{"formula": "CuAu-I AlGaAs2", "case": "Pb dopant on a Ga site, atomically ordered alloy", "xc": "DD-RSH-CAM", "r_min(Pb–As), charge state q = +1 [angstrom]": 2.64, "off-center displacement of Pb (charge state +1) [angstrom]": 0.01, "r_min(Pb–As), charge state q = 0 [angstrom]": 2.72, "off-center displacement of Pb (charge state 0) [angstrom]": 0.08, "r_min(Pb–As), charge state q = -1 [angstrom]": 2.78, "off-center displacement of Pb (charge state -1) [angstrom]": 0.42}
{"formula": "B3 aluminum arsenide", "case": "Pb dopant on an Al site", "xc": "HSE06 hybrid DFT", "r_min(Pb–As), charge state q = +1 [angstrom]": 2.64, "off-center displacement of Pb (charge state +1) [angstrom]": 0.09, "r_min(Pb–As), charge state q = -1 [angstrom]": 2.74, "off-center displacement of Pb (charge state -1) [angstrom]": 0.85}